Simulation summary

La4Ir2Cl (space group R-3m), (0001) surface by RPBE → E_ads(H) from RPBE -0.41 eV
stannite-type Cu2HgGeTe4 by r²SCAN → lowest antisite pair formation energy 0.25 eV
barium aluminum germanide (Ba2AlGe2) (space group C2/m, No. 12), (001) facet by GGA-PBEsol → surface formation energy 0.33 J/m2
CuNi2O4 (space group C2/m), (31-1) surface by r²SCAN → surface formation energy 0.71 J/m2
Nd3MgIn2 (space group P-3m1) by r²SCAN → mass per unit volume 6.53 g/cm^3, energy relative to competing phases 17 meV/atom, electronic DOS g(E_F) 0.63 per eV per atom
lutetium scandium tantalum oxide (LuScTa2O8) (space group P2, No. 3) by HSE → computed E_g 5.87 eV
Sc5Sn3 (space group P63/mcm) by r²SCAN → mean formation energy of a set of vacancies 1.86 eV
La16VCu15Sb32 (space group I-42m) by r²SCAN+rVV10 → ΔH_f -0.84 eV atom⁻¹
intermetallic Ni3Cu2Al (space group P4mm, No. 99) by r²SCAN, from the Fermi surface → mean free-carrier plasma frequency ω_pl 3.50 eV
sulvanite-type copper tantalum sulfide (space group P-43m, No. 215) by r²SCAN → electronic dielectric permittivity ε_el (r2SCAN meta-GGA) 5.53
(10-11)-oriented Pd2BiPo surface (space group P-6m2, No. 187) by r²SCAN+rVV10 → surface formation energy 0.86 J/m2
cerium hafnium oxide (CeHf7O16) (space group P1, No. 1) by HSE → computed E_g 3.85 eV
calcium copper manganese sulfide (Ca7Cu16MnS16) (space group P-3m1, No. 164), (10-10) facet by r²SCAN → surface formation energy 0.75 J/m2
indium telluride (In3Te4) (space group P-3m1, No. 164) by rev-vdW-DF2 → volume per atom 36.0 A^3/atom
PdPt6Sb (space group Fm-3m) by r²SCAN → mass per unit volume 18.33 g/cm^3, cohesive energy (E_coh) 5.21 eV atom⁻¹, electronic DOS g(E_F) 0.93 per eV per atom
tetragonal LaBiOS2 by vdW-DF3-opt2 → mass per unit volume 6.26 g/cm^3, energy relative to competing phases 2 meV/atom